Task: estimate the HSE06 ΔSCF on r2SCAN+rVV10 geometries result for an O atom (bonded to Mo, and to Hf of the surface; one of 2 alike) of intact adsorbed MoO2Cl2 on amorphous HfO2 with 6.7 F per nm² (coverage 0.84 per nm²) (remark: its lab check passed, but had no case like this; one small patch, and a learned potential made the glass; the surface is metastable, as it has a lower form; at best metastable, as a reacted form is lower; less sure, as electrons probably drifted into a level that the hole pulls down).
Answer: core-level O 1s binding energy (from the vacuum level of the adsorbate-free surface, calibrated to one measured line) 538.29 eV and core-level O 1s binding-energy shift (relative to the substrate's own line) 2.66 eV

Task: estimate the r2SCAN+rVV10 result for one H2 molecule in glassy Sc<sub>2</sub>O<sub>3</sub> (static geometry at the minimum-energy site of one simulation cell, centre 1.95 Å from the closest atom of the guest-free glass, closest contact H···O = 1.85 Å) (remark: a learned potential made the glass; bonds of the glass change; for the intact gas, which may also react with the glass).
Answer: harmonic wavenumber of the guest with the glass held still (highest mode) 4120 cm-1, harmonic wavenumber of the guest with the glass held still (2nd highest mode) 850 cm-1, harmonic wavenumber of the guest with the glass held still (3rd highest mode) 780 cm-1, harmonic wavenumber of the guest with the glass held still (4th highest mode) 700 cm-1, harmonic wavenumber of the guest with the glass held still (5th highest mode) 600 cm-1 and harmonic wavenumber of the guest with the glass held still (6th highest mode) 420 cm-1

Q: What does PBEsol on HSE06 geometries give for a Pb-on-Ga substitution in gallium mononitride (GaN) (charge 0, spin 1/2, about C3v symmetry, nucleus: Ga with 4 N at 1.92 to 1.95 Å, 1.92 Å from the atom with the most spin, mean of 3 alike) (remark: the isotropic part lacks core polarization)?
A: The isotropic ⁶⁹Ga hyperfine coupling a is -14.5 MHz and the axial ⁶⁹Ga hyperfine coupling b (A∥ = a + 2b) is 0.82 MHz.

Q: What does r²SCAN give for F_i near the a-Al<sub>2</sub>O<sub>3</sub>/a-InGaZn<sub>4</sub>O<sub>7</sub> interface (0.3 Å from interface 1 on the a-Al<sub>2</sub>O<sub>3</sub> side, q = +3: 2 Al neighbours, q = -1: 1 Al + 1 Zn neighbours) (remark: one site in one model; a metastable level in HSE06; the glass itself may hold the carrier; the same calculation in HSE06 missed its lab check)?
A: The transition level above valence band of amorphous InGaZn4O7 (0/-1) is 0.15 eV.

Task: estimate the RPBE on r2SCAN geometries result for Li_Ta in a-Ta<sub>50</sub>N<sub>32</sub>O<sub>18</sub> (sample mean, one value per site) (remark: not checked against measurements; a learned potential made the glass).
Answer: substitution energy (against bulk Li and bulk Ta) -0.41 eV

Q: What does RPBE give for an isolated Ag adatom on Mo(110) under 3% biaxial tensile strain (remark: the same calculation in r2SCAN+rVV10 missed its lab check on metal adatoms)?
A: The adsorption energy from the free atom (negative if bound) is -2.250 eV.

Task: estimate the r2SCAN ΔSCF on HSE06+D3(BJ) geometries result for an O atom (bonded to 3 Hf at 2.03 to 2.24 Å; 2.1 Å from the defect's centre; 1.3 Å into the amorphous HfO2 from the interface) at an O vacancy (charge 0; 1.5 Å into the amorphous HfO2 from the interface) in a stack of a-HfO<sub>2</sub>/ML-WSe<sub>2</sub> (remark: atoms' shifts narrowly missed their lab check; one small model of the interface).
Answer: core-level O 1s binding-energy shift (relative to the same atom without the defect) 0.53 eV

Q: What does r2SCAN ΔSCF give for an O atom (neighbours Ga at 1.83 Å (which has 4 O), Ga at 1.85 Å (3 O), Zn at 1.99 Å (4 O); 3.44 Å from the defect) at an O vacancy holding one H (charge -1; as H on metal; the missing O was bonded to 2 Ga and 1 Zn; nearest metals Ga at 1.4 Å, Ga at 2.0 Å, Zn at 2.0 Å, Ga at 3.3 Å and Ga at 3.5 Å) in amorphous Ga-Zn oxide (Ga:Zn = 1:1) (remark: not checked against measurements; a learned potential made the glass; metals trap two of the electrons; includes a lasting rearrangement of the glass; without the cell's charged background, about 0.2 eV higher per unit of positive charge)?
A: The core-level O 1s binding-energy shift (relative to its element's mean in the defect-free film) is -0.18 eV.

Task: estimate the r2SCAN + T-matrix result for a vanadium-on-In substitution in indium monoarsenide (InAs) (charge-neutral, N↑ − N↓ = 2) (remark: not checked against measurements; leaves out scattering by the defect's spin or reorientation; the host's gap nearly or wholly closes in this functional).
Answer: lowest resonant phonon-scattering frequency (sharp or broad, from the scattering phase shifts) 1.9 THz

Task: estimate the HSE06 result for Li on Ga's site next to Ti on Ga's site in beta-Ga2O3 (space group C2/m) (charge 0, spin 1/2, on the Ga site with 4 O at a mean 1.84 Å and the Ga site with 6 O at a mean 2.00 Å, about C1 symmetry, nucleus: Ti with 6 O at 1.75 to 2.21 Å, part of the defect, 4.52 Å from the atom with the most spin) (remark: not checked against measurements).
Answer: quadrupole coupling eQVzz/h of ⁴⁷Ti -36.1 MHz and field-gradient asymmetry η 0.86

Q: What does ωB97M-V/SMD//B3LYP-D4 give for the aqueous cleavage of the Si-O bond of Si(OSiH3)2(O⁻)-OSiH3 (a cluster model of SiO2 in an alkali) by acid hydrolysis with H3O⁺ (3 added explicit waters, c(etchant) = 1 mol/L, along the associative path) (remark: this method missed its lab check)?
A: The electronic energy of the third intermediate relative to the separated reactants (adduct) is -77.2 kJ/mol, the electronic energy of the fourth transition state relative to the separated reactants (Si-O breaks) is -66.7 kJ/mol and the electronic energy of the product complex relative to the separated reactants is -114.4 kJ/mol.

Task: estimate the ωB97M-V/SMD//B3LYP-D4 result for aqueous-phase scission of the tin–oxygen bond in Sn(OH)<sub>3</sub>-OSn(OH)<sub>3</sub> (a molecular model for SnO<sub>2</sub>) by the H<sub>2</sub>PO<sub>4</sub>⁻ ion (microsolvated by 3 extra waters, 1 mol/L etchant, metal binds the entering ligand first) (remark: this method missed its lab check; includes the metal's uptake of water; the metal may hold too few waters; forms with a further bridge, which can be much lower, were left out).
Answer: electronic energy of the reactant complex relative to the separated reactants -172.0 kJ/mol, electronic energy of the first transition state relative to the separated reactants (Sn-O forms) -157.9 kJ/mol, electronic energy of the intermediate relative to the separated reactants (with the bond whole and a new group other than water on the metal) -208.9 kJ/mol and electronic energy of the product complex relative to the separated reactants -171.2 kJ/mol

Q: What does DD-PBE0 on HSE06 geometries give for an In–Au defect pair (In<sub>Si</sub>–Au<sub>Si</sub>) in elemental silicon (Si) (charge +1, spin 1/2, about Cs symmetry, nucleus: In with 3 Si at 2.54 to 2.55 Å and 1 Au at 2.73 Å, part of the defect, 4.03 Å from the atom with the most spin) (remark: the isotropic part lacks core polarization)?
A: The isotropic ¹¹⁵In hyperfine coupling a is -57.3 MHz and the axial ¹¹⁵In hyperfine coupling b (A∥ = a + 2b) is 12.9 MHz.

Task: estimate the HISS + transition-state theory with r2SCAN prefactors result for a N<sub>2</sub> molecule at an interstitial site in amorphous InGaZnO with an In:Ga:Zn ratio of 5:1:3 (mean over sites beside voids) (remark: a learned potential made the glass; not checked against measurements; a lower hop is often missed; one hop doesn't show how mobile it is).
Answer: log10 of the lowest-barrier hop's rate per second (charge 0, N2 moves to another place, at 100 °C) -7.1, log10 of the lowest-barrier hop's rate per second (charge 0, N2 moves to another place, at 250 °C) -1.5 and log10 of the lowest-barrier hop's rate per second (charge 0, N2 moves to another place, at 400 °C) 1.5

Task: estimate the PBEsol result for zinc impurity at the CSL Σ9 (221)[1-10] symmetric tilt boundary in fcc rhodium (one impurity atom per 0.87 nm²) (remark: only its sign in r2SCAN was checked against measurements).
Answer: Rice-Wang change in the work of separation per solute atom (negative if embrittling) (solute left where the cleavage finds it) -0.43 eV

Q: What does harmonic transition-state theory on RPBE//rev-vdW-DF2 give for the reaction CF3* → CF2* + F* on Pt(111)?
A: The log10 of the forward rate constant in s⁻¹ (200 °C) is 3.2, the log10 of the forward rate constant in s⁻¹ (300 °C) is 4.9, the log10 of the forward rate constant in s⁻¹ (400 °C) is 6.1 and the log10 of the backward rate constant in s⁻¹ (300 °C, per site at unit coverages) is 11.1.

Task: estimate the RPBE//rev-vdW-DF2 result for Al(CH<sub>3</sub>)<sub>2</sub>Cl* → Al(CH<sub>3</sub>)Cl* + CH<sub>3</sub>* on F-precovered, Al-terminated RuAl(100) (13.0 F/nm²) (in-plane cell area 1.07 nm²) (remark: the surface itself rearranges; the layer rearranges into a higher form than its reference, and a lower one may exist; an adsorbed state may be short-lived; the barrier may be too high, as the path starts above the reactants' lowest state).
Answer: activation barrier from the adsorbed reactant 0.82 eV

Task: estimate the HISS result for a Zn-on-Ti substitution in anatase titanium(IV) oxide (space group I4<sub>1</sub>/amd) (spin state with total moment 1 μB for defect charge -1 and 0 μB for defect charge -2) (remark: one charge is never the lowest (negative U); such barriers missed their lab check, and real ones can be far lower).
Answer: classical capture barrier from the configuration-coordinate curves (electron capture at charge -1) 0.21 eV and Marcus capture barrier (electron capture at charge -1) 0.19 eV

Q: What does HSE06 at r2SCAN's lattice give for Si on Al's site next to Te on As's site in zinc-blende AlAs (space group F-43m) (charge 0, C3v symmetry, local vibrational mode: the 2nd highest of 3, mostly of atoms other than the defect's Si, 2-fold degenerate, in a phonon gap) (remark: its lab check passed, but had no case like this)?
A: The harmonic wavenumber (64-site cell, one k-point) is 306 cm-1.

Task: estimate the LAK on r2SCAN geometries result for O-doped BAs (F-43m, 5.7×10²⁰ cm⁻³, 1.56% of As sites substituted) (periodic dopants (q = 0, site sym. mm2), undoped r2SCAN cell, w/o SOC) (remark: not checked against measurements; another form is close in energy, and other methods may prefer it; the conduction band edge is ill-defined).
Answer: shift on doping of the lowest level into which the conduction band edge splits (minority spin) -0.259 eV, spectral weight of the lowest level into which the conduction band edge splits (minority spin) 25 %, shift on doping of the second-lowest level into which the conduction band edge splits (minority spin) 0.042 eV, spectral weight of the second-lowest level into which the conduction band edge splits (minority spin) 30 %, shift on doping of the third-lowest level into which the conduction band edge splits (minority spin) 0.206 eV and spectral weight of the third-lowest level into which the conduction band edge splits (minority spin) 41 %

Task: estimate the HSE06 result for W on a lattice site in carbon (C) (space group Fd-3m) (charge +1, spin 1/2, about D2d symmetry, nucleus: C with 4 C at 1.53 to 1.55 Å, 4.38 Å from the atom with the most spin, mean of 8 alike).
Answer: principal ¹³C hyperfine value (smallest in size) 0.95 MHz, principal ¹³C hyperfine value (middle in size) 1.00 MHz, principal ¹³C hyperfine value (largest in size) 1.68 MHz and core-polarization part of the isotropic ¹³C hyperfine coupling 0.01 MHz

Task: estimate the HSE06 ΔSCF result for an Al atom (bonded to 4 N at 1.79 to 1.90 Å; 1.8 Å from the defect's centre; 1.5 Å into the Al0.25Ga0.75N from the interface at the N face (000-1) of Al0.25Ga0.75N) at an N dangling bond (backed by two Ga and one Al) (charge -1; 1.0 Å into the Al0.25Ga0.75N from the interface at the N face (000-1) of Al0.25Ga0.75N) in a stack of SiO<sub>2</sub>/Al<sub>0.25</sub>Ga<sub>0.75</sub>N (polar faces) (remark: atoms' shifts narrowly missed their lab check; one small model of the interface; the frozen core made Al's shifts 12% off in test molecules).
Answer: core-level Al 2p binding-energy shift (relative to the same atom without the defect) -1.19 eV

Task: estimate the HISS result for a vacancy–P defect pair (Vac<sub>Si</sub>–P<sub>Si</sub>) in 4H-carborundum (space group P6<sub>3</sub>mc) (first defect on the hexagonal (h) and second on the cubic (k) Si site, net magnetic moment 1 μB when the charge is -2 and 0 μB when it is -3).
Answer: mass-weighted displacement ΔQ between the charge states (-2/-3) 0.77 amu^½ Å and largest displacement of an atom between the charge states (-2/-3) 0.07 Å

Task: estimate the r2SCAN+rVV10 result for polar orthorhombic (Pca21) HfO<sub>2</sub> with La on 6.25% of the cation sites and compensating vacancies on 1.56% of the O sites, with the dopants filling adjacent cation planes in turn, normal to the polar phase's b axis (Hf<sub>30</sub>La<sub>2</sub>O<sub>63</sub> supercell, cell shape and volume relaxed to zero stress).
Answer: mean static permittivity (at fixed strain) 22.5, static permittivity along the long axis a (at fixed strain) 20.0, static permittivity along b (at fixed strain) 23.7 and static permittivity along the polar axis c (at fixed strain) 23.8

Task: estimate the r2SCAN molecular dynamics result for the recoil ejection of MoCl from the surface of monolayer of MoS2, then modified (S replaced by Cl: 2.9 per nm²) (kick along the outward normal to the group MoCl as a whole with ligands that it shared with its neighbours, which has 4 Mo-S, 1 Mo-Cl and 2 Cl-Mo bonds to the surface and whose Mo lies 1.90 Å below the highest atom, 1.40 nm² cell at 0 K, one trajectory after a recoil of 14.76 eV, the departing fragment being the kicked atoms with any ligands that hung on them, less any that have broken away).
Answer: kinetic energy of the departing fragment along the normal (at 125.67 fs) 2.53 eV, kinetic energy of the departing fragment along the normal (at 151.87 fs) 1.87 eV, kinetic energy of the departing fragment along the normal (at 183.35 fs) 1.26 eV, kinetic energy of the departing fragment along the normal (at 230.36 fs) 0.41 eV, kinetic energy of the departing fragment along the normal (at 287.92 fs) 0.60 eV and kinetic energy of the departing fragment along the normal (at 351.61 fs) 0.42 eV

Q: What does rev-vdW-DF2 give for CH3CH(CH3)NC(CH3)N adsorbed on Al/Ni-terminated NiAl(110) precovered with 12.8 Al per nm² (0.94 nm² cell) (remark: this method missed its lab check on clean surfaces; the surface itself rearranges)?
A: The formation energy (against CH4(g), NH3(g) and H2(g)) is 2.63 eV and the change in adsorption energy from the clean surface (positive if weaker) is -0.84 eV.

Task: estimate the r2SCAN+rVV10 result for the Ir(111) surface carrying 15.7 adsorbed hydrogen atoms per nm², with no termination before adsorption (surface area of 0.76 nm² per cell) (remark: from a provisional projection).
Answer: mean ICOHP of the intact back bonds to Ir before the modification (surface Ir bonded to 1 H of the added atoms) -1.53 eV and mean ICOHP of the intact back bonds to Ir after the modification (surface Ir bonded to 1 H of the added atoms) -1.44 eV

Q: What does LAK with a full core hole on r2SCAN geometries give for an O atom (neighbours Ga at 1.85 Å (which has 5 O), Ga at 1.87 Å (4 O), In at 2.19 Å (5 O)) in low-density amorphous InGaZnO<sub>4</sub> (5.53 g/cm³) (melt-quench model no. 5, without defects, 1 eV smearing, energy calibration from the experimental ZnO peak position) (remark: not checked against measurements; a learned potential made the glass)?
A: The peak cross-section of the O K-edge absorption (1st of 4 peaks) is 0.92 Mb, the peak cross-section of the O K-edge absorption (2nd of 4 peaks) is 1.02 Mb, the peak cross-section of the O K-edge absorption (3rd of 4 peaks) is 0.58 Mb and the peak cross-section of the O K-edge absorption (4th of 4 peaks) is 0.47 Mb.

Task: estimate the rev-vdW-DF2 result for the band of the rock of NH2 bonded to Si (the higher in wavenumber of 2 such; one mode per cell) at the reacting site after the step N-H* + HfCp(NMe2)3 → N-Hf(C5H5)(NMe2)2* + HNMe2 on β-Si<sub>3</sub>N<sub>4</sub>(0001) with 6.0 NH<sub>2</sub>/nm² and 6.0 NH/nm² (in-plane cell area of 1.5 nm²) (remark: not checked against measurements; the product may have lower forms).
Answer: infrared intensity (per cell, field normal to the surface) 2.8 km/mol

Q: What does r2SCAN ΔSCF give for a Zn atom (neighbours O at 1.88, 1.90, 1.94 and 2.31 Å; nearest metal In at 3.09 Å) in a-InGaZnO (In:Ga:Zn = 2:3:1) (undefected host, quenched structure no. 5) (remark: not checked against measurements; a learned potential made the glass)?
A: The core-level Zn 2p binding-energy shift (relative to its element's mean in the defect-free film) is 0.34 eV.

Task: estimate the HISS result for a Ga dangling bond with three N back-bonds and added SH near the SiO<sub>2</sub> interface on the polar faces of GaN (depth 0.7 Å in the GaN, Ga-polar (0001) face against SiO<sub>2</sub>, interface 1) (remark: one site in one model; the site was built around H, so may be tight; a lower structure may be missing; a nearby site is lower; a lower state of another sort isn't counted; its depth differs with its charge; not checked against measurements).
Answer: binding energy (positive if bound) relative to a free SH radical (charge +1 before and after) 0.63 eV

Task: estimate the HSE06 result for La on Zr's site next to Si on Hf's site in HfZrO4 (space group Pc) (polar orthorhombic phase, Hf and Zr in alternate (001) planes, charge 0, spin 1/2, about C1 symmetry, nucleus: O with 1 Hf at 1.99 Å, 1 Zr at 2.05 Å and 1 O at 2.19 Å, with the most spin) (remark: a lower, rearranged state exists).
Answer: isotropic ¹⁷O hyperfine coupling a -44.7 MHz, axial ¹⁷O hyperfine coupling b (A∥ = a + 2b) -95.8 MHz, quadrupole coupling eQVzz/h of ¹⁷O -10.2 MHz, field-gradient asymmetry η 0.33, net spin on the atom (in its Voronoi cell) 0.602 electrons and net s spin on the atom (in its PAW sphere) 0.010 electrons